DFT results

Task: estimate the DFT-r2SCAN result for marcasite-type cobalt diarsenide.
Answer: E_form -0.26 eV/atom
Experiment gives CoAs2 (Pnnm) a formation enthalpy of -22 kcal/mol (marcasite, 298 K).

Q: What does DFT-HSE06 give for Mg3Mn2N4 [C2/m, monoclinic]?
A: The E_form is -0.62 eV/atom.

Q: What does DFT-r2SCAN give for La2MnRuP2O2 [P-4m2]?
A: The E_form is -2.17 eV/atom.

Task: estimate the DFT-r2SCAN result for ordered Ta0.6Nb0.4Ir3 [R-3m, rhombohedral].
Answer: E_form -0.72 eV/atom

Task: estimate the DFT-r2SCAN result for CuFeO(AsO4) [Pnma].
Answer: E_form -1.29 eV/atom

Q: What does DFT-r2SCAN give for ZrFe2Cu [R3m, rhombohedral]?
A: The E_form is -0.10 eV/atom.

Task: estimate the DFT-r2SCAN result for Sc6Ir2B [Immm, orthorhombic].
Answer: E_form -0.69 eV/atom

Task: estimate the r2SCAN+U+rVV10 result for SnV2O5 [Pmmn].
Answer: E_form -2.18 eV/atom

Task: estimate the DFT-r2SCAN result for Nb2MoZn6 [P-3m1].
Answer: E_form -0.18 eV/atom

Task: estimate the r2SCAN+rVV10 result for K3Mn5Al2TiO16 [P1, triclinic].
Answer: E_form -2.48 eV/atom

Q: What does DFT-r2SCAN give for Ti2VN3 [P2/c, monoclinic]?
A: The E_form is -1.72 eV/atom.

Q: What does DFT-r2SCAN give for TlOsO3 [R-3, rhombohedral]?
A: The E_form is -0.99 eV/atom.